HCOOH(ads) → CHOH(ads) + O(ads) on MeCp-covered Ru(0001) (1.9 MeCp/nm²), 1.59 nm² surface supercell; r²SCAN+rVV10//rev-vdW-DF2 (remark: the same calculation in rev-vdW-DF2 missed its lab check on clean surfaces' barriers; the clean surface's cell may differ in width); transition-state destabilisation relative to the clean surface, both energies referenced to the gas (positive = less stable) 0.20 eV
reaction Ru(CO)4* → Ru(CO)3* + CO* on Ru/Si-terminated CsCl-type RuSi(110) precovered with 4.1 CO per nm², 0.97 nm² surface supercell; RPBE//rev-vdW-DF2 (remark: the barrier may be too high, as the path starts above the reactants' lowest state; the saddle has no imaginary mode on a rigid slab; the clean surface's value is doubtful); transition-state destabilisation relative to the clean surface, both energies referenced to the gas (positive = less stable) 0.67 eV
the reaction SiH3Cl* → SiH3* + Cl* on Si-terminated NiSi2(111) precovered with 15.6 Ni per nm², 1.15 nm² cell; r²SCAN+rVV10//rev-vdW-DF2 (remark: the same calculation in rev-vdW-DF2 missed its lab check on clean surfaces' barriers; it binds differently on the clean surface); transition-state destabilisation relative to the clean surface, both energies referenced to the gas (positive = less stable) -2.18 eV
reaction Ti(CH3CH(CH3)O)4* → Ti(CH3CH(CH3)O)3(CH3C(CH3)O)* + H* on Si-terminated C54-TiSi2(111) precovered with 3.3 N(CH3)2 per nm², 1.82 nm² surface supercell; RPBE//rev-vdW-DF2 (remark: it binds differently on the clean surface); transition-state destabilisation relative to the clean surface, both energies referenced to the gas (positive = less stable) 0.25 eV
reaction Mo(CH2CHCH2)Cp(CO)2* → Mo(CH2CCH2)Cp(CO)2* + H* on Mo(321) precovered with 1.8 (Cp) per nm², 1.67 nm² surface supercell; rev-vdW-DF2 (remark: this method missed its lab check on clean surfaces' barriers; the clean surface was searched harder than the layer; it binds differently on the clean surface); transition-state destabilisation relative to the clean surface, both energies referenced to the gas (positive = less stable) 0.94 eV
N₂H₄* → 2 NH₂* on Cp-precovered Ir(111) (1.9 Cp/nm²), 1.61 nm² surface supercell; RPBE//rev-vdW-DF2 (remark: the layer has a lower arrangement that the search missed; the clean surface's cell may differ in width); transition-state destabilisation relative to the clean surface, both energies referenced to the gas (positive = less stable) 0.65 eV
the reaction Si3H8* → SiH3SiHSiH3* + H* on Si-terminated TaSi2(10-12) precovered with 15.7 F per nm², 1.53 nm² cell; rev-vdW-DF2 (remark: this method missed its lab check on clean surfaces' barriers; the layer has a lower arrangement that the search missed; the surface itself rearranges; counts from the reactant's rearranged layer; the top may be too high, as its layer is in a higher form than the reactant's; the search may have missed a lower arrangement of the layer; may include a further rebuilding of the surface; it binds differently on the clean surface); transition-state destabilisation relative to the clean surface, both energies referenced to the gas (positive = less stable) 1.70 eV
AlH(CH₃)₂* → Al(CH₃)₂* + H* on Al-terminated θ-CuAl₂(001) with 6.8 I/nm² preadsorbed, 1.46 nm² surface supercell; optB88-vdW//rev-vdW-DF2 (remark: the same calculation in rev-vdW-DF2 missed its lab check on clean surfaces' barriers; the surface itself rearranges; the layer rearranges into a higher form than its reference, and a lower one may exist; it binds differently on the clean surface); transition-state destabilisation relative to the clean surface, both energies referenced to the gas (positive = less stable) 0.69 eV
the reaction CoCp(CO)2* → CoCp(CO)* + CO* on Si-terminated CoSi2(111) precovered with 3.4 (Cp) per nm², 1.49 nm² cell; r²SCAN+rVV10//rev-vdW-DF2 (remark: the same calculation in rev-vdW-DF2 missed its lab check on clean surfaces' barriers; the barrier may be far too high, as the path may not begin at the reactant's lowest pose; the layer rearranges into a higher form than its reference, and a lower one may exist; the search may have missed a lower arrangement of the layer; it binds differently on the clean surface); transition-state destabilisation relative to the clean surface, both energies referenced to the gas (positive = less stable) 0.94 eV
reaction Pt(CH3)3(Cp)* → Pt(CH2)(CH3)2(Cp)* + H* on Si-terminated PtSi(011) (axes b < a < c) precovered with 3.8 CH3 per nm², 1.58 nm² surface supercell; optB88-vdW//rev-vdW-DF2 (remark: the same calculation in rev-vdW-DF2 missed its lab check on clean surfaces' barriers; it binds differently on the clean surface); transition-state destabilisation relative to the clean surface, both energies referenced to the gas (positive = less stable) 0.18 eV
reaction H₂O* → OH* + H* on Rh(111) precovered with 1.3 hfac per nm², 1.57 nm² cell, hfac: hexafluoroacetylacetonate; rev-vdW-DF2 (remark: this method missed its lab check on clean surfaces' barriers; the clean surface's cell may differ in width); transition-state destabilisation relative to the clean surface, both energies referenced to the gas (positive = less stable) -0.18 eV
Si₃H₈* → SiH₃SiH₂SiH₂* + H* step on Si-terminated t-MoSi₂(112) at a C₆H₆ precoverage of 1.8 nm⁻², 1.65 nm² surface supercell; RPBE//rev-vdW-DF2 (remark: the clean surface's cell may differ in width); transition-state destabilisation relative to the clean surface, both energies referenced to the gas (positive = less stable) 0.33 eV
the reaction Al(N(CH3)2)3* → Al(N(CH3)2)2* + N(CH3)2* on Al/Ni-terminated NiAl(110) precovered with 4.3 N(CH3)2 per nm², 1.64 nm² cell; RPBE//rev-vdW-DF2 (remark: the barrier may be far too high, as the path may not begin at the reactant's lowest pose; the saddle has no imaginary mode on a rigid slab; the layer rearranges into a higher form than its reference, and a lower one may exist; the search may have missed a lower arrangement of the layer; it binds differently on the clean surface); transition-state destabilisation relative to the clean surface, both energies referenced to the gas (positive = less stable) 6.03 eV
the reaction Si2Cl6* → SiCl2SiCl3* + Cl* on Si-terminated NbSi2(10-12) precovered with 7.8 Cl per nm², 1.53 nm² cell; rev-vdW-DF2 (remark: this method missed its lab check on clean surfaces' barriers; the surface itself rearranges; counts from the reactant's rearranged layer; only an estimate, as no saddle converged; it binds differently on the clean surface); transition-state destabilisation relative to the clean surface, both energies referenced to the gas (positive = less stable) 2.01 eV